Simulation summary

formula, symmetry, case, method, remark, result
TiRh, "R3̄m, no. 166", -, revPBE, -, DOS within ~0.2 eV of EF 0.928 states/eV per atom; mean Fermi velocity ⟨vF⟩ 4.408 10⁵ m/s; total energy with respect to the P6̄m2 structure -31.87 meV per atom
SiC (carborundum), "P6₃/mmc, no. 194", -, SevenNet-l3i5 (machine-learned potential), -, total energy with respect to the R3m structure 875.3 meV per atom
Ge5Si, P3m1, -, Tersoff (force field), -, mean atomic volume 22.2 Å3/atom
W₄Cr, "R3̄m, no. 166", "-3% biaxial strain in the (11-20) plane, other dimensions held", DFT (r2SCAN), -, DOS within ~0.2 eV of EF 0.466 states/eV per atom; total energy per atom referenced to zero strain 66.70 meV per atom; direction-averaged in-plane stress σip (positive for tension) -25.50 GPa
La₂NP, "R3̄m, no. 166", -, PET-MAD-S 1.6 (machine-learned potential), -, elastic tensor component C44 63.53 GPa
CoNi3Si8, Pm-3m, +1.6% biaxial strain in the (110) plane, DFT (PBEsol), -, mean atomic volume 13.1 Å3/atom
InLiO, P4/mmm, -, PW91, -, mean atomic volume 14.0 Å3/atom
GaVTe4, P2/m, -1.5% uniaxial strain along [001], PW91, -, DOS within ~0.4 eV of EF 0.578 states/eV per atom; maximum site-projected spin moment 1.587 μ_B
Cs₂AgGaCl₆, "P4/mmm, no. 123", at 2 GPa, DFT (PBEsol), -, volume strain εV -5.517 %
B2 CoFe, "Pm3̄m, no. 221", -3% uniaxial strain along [110], DFT (PBE), without LO-TO splitting, top zone-centre optical mode 255 cm-1
Co₂AgCu, "Cm, no. 8", -, DFT (r2SCAN), doubtful: it includes the strain energy of another functional's geometry, formation energy per atom 0.32 eV per atom
TiSnSe2Te2, -, "sheet, on the lattice of HfSnSe2Te2", DFT (PBE), -, mean nearest-neighbour distance 2.679 Å; out-of-plane distance between the outermost atoms 3.292 Å; average of the 6 shortest interatomic distances from the Ti site 2.708 Å
Fe₂Co, "Fmmm, no. 69", -1.5% biaxial strain in the (010) plane, DFT (PBEsol), -, longest Co bond length in the first coordination shell 2.430 Å; out-of-plane strain normal to (010) 1.072 %
Ag₅Cl₃Br₂, "Immm, no. 71", -, GFN1-xTB (tight binding), -, electron effective mass m* 0.69 mₑ
MnFePtPd₅, "Pmmm, no. 47", -, SevenNet-0 (machine-learned potential), -, formation energy per atom -0.16 eV per atom
Ta₂W₃, "Fmmm, no. 69", -1.2% biaxial strain in the (010) plane, EAM (force field), -, total energy per atom referenced to zero strain 6.874 meV per atom; direction-averaged in-plane stress σip (positive for tension) -5.671 GPa